Task: estimate the r2SCAN result for hcp cadmium in P63/mmc (at 3 GPa).
Answer: change in volume -5.118 %

Q: What does r2SCAN give for α-thallium (at 1 GPa)?
A: The change in volume is -2.965 %.

Q: What does PBEsol give for rutile tin dioxide (at 3 GPa)?
A: The change in volume is -1.527 %.

Task: estimate the PBEsol result for CaMg2Sb2 in P-3m1 (at 2 GPa).
Answer: change in volume -4.226 %

Task: estimate the PBEsol result for WC-type molybdenum monocarbide (at 2.5 GPa).
Answer: change in volume -0.663 %

Task: estimate the PBEsol result for LiScS2 in R-3m (at 8 GPa).
Answer: change in volume -10.01 %

Task: estimate the PBEsol result for AlB2-type yttrium diboride in P6/mmm (at 3 GPa).
Answer: change in volume -1.666 %

Q: What does r2SCAN give for β-sodium azide (at 5 GPa)?
A: The change in volume is -12.54 %.